r²SCAN predicts that an O atom (bonded to 3 In at 2.07 to 2.13 Å) in amorphous mixed oxide of indium, gallium and zinc in the atomic proportions 1:1:2 (pristine, quenched model 2) (remark: such values missed their lab check; a learned potential made the glass) has an electric quadrupole coupling constant C_Q of the O-17 nucleus of 2.70 MHz and a η (EFG) of 0.33.
HSE06 on r2SCAN geometries predicts that an O atom (neighbours Ga at 1.80 Å (which has 4 O), Zn at 1.91 Å (4 O), Zn at 2.01 Å (4 O), Zn at 2.33 Å (4 O); 2.69 Å from the defect) at interstitial H (charge -1; as H on metal; nearest metals Zn at 1.7 Å, Zn at 1.9 Å, Zn at 2.1 Å, Ga at 2.7 Å and Zn at 2.7 Å) in underdense amorphous InGaZnO4 of density 5.53 g/cm³ (remark: such values missed their lab check; a learned potential made the glass; usually not the lowest form at this charge; the sign means little, as η is near 1) has an electric quadrupole coupling constant C_Q of the O-17 nucleus of -3.82 MHz and a η (EFG) of 0.98.
HSE06 on r2SCAN geometries gives an O atom (bonded to 2 In and 1 Ga; to 3 In and 1 Ga without the defect; 2.53 Å from the defect) at an O vacancy (charge +2; the missing O was bonded to 3 In and 1 Ga; nearest metals Ga at 2.2 Å, In at 2.3 Å, In at 2.4 Å, In at 2.5 Å and Zn at 3.2 Å) in amorphous In-Ga-Zn oxide (In:Ga:Zn = 3:1:2) (remark: such values missed their lab check; a learned potential made the glass) an electric quadrupole coupling constant C_Q of the O-17 nucleus of 5.02 MHz.
HSE06 on r2SCAN geometries gives an O atom (bonded to 3 In and 1 Zn at 1.99 to 2.37 Å) in amorphous In-Zn oxide (In:Zn = 2:1) (defect-free, quenched sample 1) (remark: such values missed their lab check; a learned potential made the glass) an electric quadrupole coupling constant C_Q of the O-17 nucleus of -1.84 MHz.
HSE06 on r2SCAN geometries predicts that an O atom (bonded to 2 In and 1 Ga; 3.68 Å from the defect) at interstitial H (charge -1; as H on metal; nearest metals In at 1.8 Å, Ga at 2.6 Å, Zn at 2.7 Å, Zn at 2.7 Å and In at 2.7 Å) in amorphous mixed oxide of indium, gallium and zinc in the atomic proportions 2:1:1 (remark: such values missed their lab check; a learned potential made the glass; usually not the lowest form at this charge; includes a lasting rearrangement of the glass) has an electric quadrupole coupling constant C_Q of the O-17 nucleus of 5.26 MHz.
LAK on r2SCAN geometries gives an O atom (bonded to 2 In and 2 Ga at 1.86 to 2.20 Å) in amorphous In-Ga-O with In:Ga = 3:1 (pristine, quenched model 3) (remark: such values missed their lab check; a learned potential made the glass) an electric quadrupole coupling constant C_Q of the O-17 nucleus of 1.85 MHz.
LAK on r2SCAN geometries gives an O atom (bonded to 1 In and 2 Zn; 2.97 Å from the defect) at interstitial H (charge -1; as a hydroxyl; nearest metals Ga at 2.4 Å, Ga at 2.5 Å, Zn at 2.6 Å, Zn at 2.7 Å and In at 2.8 Å) in amorphous mixed oxide of indium, gallium and zinc in the atomic proportions 1:3:2 (remark: such values missed their lab check; a learned potential made the glass; metals trap two of the electrons, and in HSE06 such forms are almost never as stable as charge +1; the sign means little, as η is near 1) an electric quadrupole coupling constant C_Q of the O-17 nucleus of -4.38 MHz.
r²SCAN gives an O atom (bonded to 2 In and 1 Ga; 2.56 Å from the defect) at an O vacancy holding one H (charge +1; as H on metal; the missing O was bonded to 1 In and 2 Ga; nearest metals Ga at 2.0 Å, In at 2.0 Å, Ga at 2.4 Å, Ga at 3.5 Å and Zn at 3.5 Å) in amorphous mixed oxide of indium, gallium and zinc in the atomic proportions 2:3:1 (remark: such values missed their lab check; a learned potential made the glass) an electric quadrupole coupling constant C_Q of the O-17 nucleus of 4.69 MHz and a η (EFG) of 0.43.
HSE06 on r2SCAN geometries predicts that an O atom (bonded to 3 Ga; 3.14 Å from the defect) at interstitial H (charge +1; as a hydroxyl; nearest metals Ga at 2.5 Å, In at 2.7 Å, Ga at 2.8 Å, Zn at 2.8 Å and In at 2.9 Å) in amorphous In-Ga-Zn oxide (In:Ga:Zn = 2:2:1) (remark: such values missed their lab check; a learned potential made the glass) has an electric quadrupole coupling constant C_Q of the O-17 nucleus of 5.72 MHz.
HSE06 on r2SCAN geometries predicts that an O atom (bonded to 2 In and 2 Zn; 3.60 Å from the defect) at interstitial H (charge +1; as a hydroxyl; nearest metals Zn at 2.2 Å, Zn at 2.3 Å, In at 2.4 Å, Zn at 2.8 Å and In at 2.9 Å) in amorphous In-Zn oxide (In:Zn = 1:1) (remark: such values missed their lab check; a learned potential made the glass) has an electric quadrupole coupling constant C_Q of the O-17 nucleus of 1.52 MHz.